Simulation summary

1. bond scission in Mo(C<sub>6</sub>H<sub>6</sub>)<sub>2</sub>* to give Mo(C<sub>6</sub>H<sub>6</sub>)* and C<sub>6</sub>H<sub>6</sub>* on Mo(321) with a pre-existing NH adlayer of density 10.8 nm⁻², A = 1.67 nm²: RPBE//rev-vdW-DF2 (remark: a lower path may have been missed) E<sub>TS</sub> − E(gas-phase reactant) 2.61 eV
2. the gas-phase dissociative electron attachment e⁻ + WO2H(OiPr) → WO2H + OiPr⁻: CCSD(T)//ωB97X-D3(BJ) (remark: not checked against measurements; some of this molecule's thresholds have a large triples correction) E<sub>th</sub> (thermochemical, 0 K) 3.38 eV